DFT results

* Ba5 O1 Se4 in Immm: PBEsol frequency of the lowest Γ-point optical mode (negative values denote imaginary frequencies) -128.0 cm⁻¹, one-third of the trace of the high-frequency dielectric tensor 5.468, long-wavelength refractive index n$_∞$ averaged over polarisation directions 2.338
* ScSbSe in I4/mmm: LDA atomic volume 21.9 Å³/atom
* Ge1 La3 Te2 in P$\bar{3}$m1: r2SCAN room-temperature resistivity 36.3 uOhm cm
* Ca1 Hf2 O6 Pb1 in Imm2: HSE06 computed bandgap energy 4.49 eV
* YCo2Ge2 in I4/mmm: PBEsol electronic DOS in a window of about ±0.2 eV centered on the Fermi energy 0.650 states/eV per atom, intraband plasma frequency ω$_p$ (isotropic average) 3.828 eV, intraband plasma energy for polarisation parallel to the basal plane 3.201 eV, ħω_p,c 4.845 eV, directionally averaged resistivity–mean free path product 14.10 10⁻¹⁶ Ω m², in-plane ρλ product 17.34 10⁻¹⁶ Ω m²
* Cd4SbAsBr2 in I-4: HSE06 atomic volume 33.7 Å³/atom
* tungsten diarsenide (WAs$_2$) in C2/m, uniaxial ε_[010] = +3%, ε$_⊥$ = 0: PET-OMat-S (machine-learned potential) (remark: without LO-TO splitting) ω$_{max}$(Γ) 273 cm⁻¹
* B1 Pt2 in Pnnm: r2SCAN electronic DOS in a window of about ±0.4 eV centered on the Fermi energy 0.270 states/eV per atom, highest phonon frequency at q = 0 for the cell used in the calculation 585.1 cm⁻¹
* Pt3 S1 Se3 Te2 in P3m1: rev-vdW-DF2 bulk modulus K 46 GPa
* In2 S1 Si1 Te2 in Fmm2: PBEsol mass density 5.579 g/cm³, avg. NN distance r$_{NN}$ 2.670 Å
* zinc-blende AlAs in F-43m, +1.5% biaxial strain in the (001) plane: r2SCAN mass density 3.645 g/cm³, avg. NN distance r$_{NN}$ 2.471 Å, minimum first-shell coordination distance d$_{min}$ of As 2.471 Å, largest As–ligand distance in the first coordination shell 2.471 Å, ε$_⊥$ (normal to the (001) plane) -1.453 %; vs measured: unstrained AlAs (cubic, F-43m): density = 3.76 g/cm³ (300 K)
* chalcopyrite ZnSiAs2 in I-42d: PBEsol highest phonon frequency at q = 0 for the cell used in the calculation 389.5 cm⁻¹
* BaZn4La in F-43m: r2SCAN formation energy per atom -0.18 eV per atom
* Be1 S4 Te1 Zn4 in R3m, uniaxial ε_[11$\bar{2}$0] = -3.6%, ε$_⊥$ = 0: HSE06 frequency of the lowest Γ-point optical mode (negative values denote imaginary frequencies) 36.08 cm⁻¹
* S6 Te1 Zn7 in Imm2: PBEsol harmonic average of the effective mass of holes over crystal directions 0.354 m0, shear modulus (VRH average) 32.73 GPa, Hill-averaged Young's modulus 85.41 GPa, highest phonon frequency at q = 0 for the cell used in the calculation 332.6 cm⁻¹, Poisson's ratio ν$_H$ in the Hill approximation 0.305, polycrystalline longitudinal elastic wave velocity v$_l$ 5.066 km/s
* diindium pentatelluride (In$_2$Te$_5$) in I4/m, (001) biaxial strain, ε$_∥$ = -4.5%, ε$_⊥$ = 0: PBEsol (remark: doubtful) static dielectric constant ε$_0$ 30.9
* Ba2 Fe1 La1 O6 in Fm$\bar{3}$m, lattice fixed to that of Ba$_2$ScFeO$_6$: r2SCAN net magnetic moment μ 0.30 Bohr magnetons per atom
* Al2 Hf1 Mg1 in P4/mmm, lattice fixed to that of HfZnAl$_2$: PBEsol room-temperature resistivity 5.5 uOhm cm
* lithium indium sulfide (LiInS$_2$) in P$\bar{3}$m1: PBEsol bulk modulus K 53 GPa
* Ag2 Zn1 Zr2 in I4/mmm: r2SCAN computed bandgap energy 0.00 eV
* B1 Ga3 Sb4 in P$\bar{4}$m2: HSE06 (remark: without LO-TO splitting) ω$_{max}$(Γ) 513 cm⁻¹
* 2H-WSe2 in P63/mmc, +3% shear strain between [11-20] and [0001]: GW (G0W0@PBE) computed bandgap energy 1.52 eV; vs measured: unstrained WSe2 (layer-type, P63/mmc): band gap = 1.2 eV
* SrPtH4 in Immm: r²SCAN+D3(BJ) static dielectric constant ε$_0$ 11.0
* Al3 Co2 Si1 in Pn$\bar{3}$m: PET-OMAD-S (machine-learned potential) bulk modulus K 137 GPa